With r2SCAN, we obtain for an interstitial ruthenium atom (Ru(i)) in monoclinic hafnium dioxide in P21/c (N↑ − N↓ equivalent to 2 μB at q = +2 and 1 μB at q = +1) (remark: the spin is unsure; such values missed their lab check) a luminescence band width at 0 K for capture of an electron by the defect with charge +2 of 0.49 eV.